LC-ωPBE gives AuBa2P (#160) a calculated smallest direct gap of 5.216 eV.